DFT results

crystal	system	theory	bond length from Hg to the ligand's ring N [Å]	bond length from Hg to hydroxide [Å]	shortest bond length from Hg to water [Å]	longest bond length from Hg to water [Å]
aqueous [Hg(C6H5N3)(OH)(H2O)2]⁺	distorted seesaw, singlet, ligand bound by 1 ring N, protonated at ring N; ligand, in any protonation state: benzotriazole	B3LYP-D4/C-PCM with no outer waters	2.088	2.006	2.699	2.773